Computed values

Formula & Symmetry & System & Method & Remark & Result \\
\hline
monoclinic HfO2 & P21/c & Sn on Hf's site next to Y on Hf's site, charge 0, spin 1/2, about C1 symmetry, nucleus: O with 1 Sn at 2.01 Å, 1 Hf at 2.10 Å, 1 O at 2.23 Å and 1 Y at 2.39 Å, 2.23 Å from the atom with the most spin & r2SCAN on HSE06 geometries & - & e²qQ/h for ¹⁷O 6.06 MHz; atomic spin population (Voronoi partitioning) 0.347 electrons \\
monoclinic ZrO$_{2}$ & - & vanadium dopant on a zirconium site, charge -1, spin 1, about C1 symmetry, nucleus: O with 2 Zr at 2.03 to 2.05 Å and 1 V at 2.05 Å, 2.05 Å from the atom with the most spin & DD-PBE0 on HSE06 geometries & the sign means little, as η is near 1 & e²qQ/h for ¹⁷O -1.05 MHz \\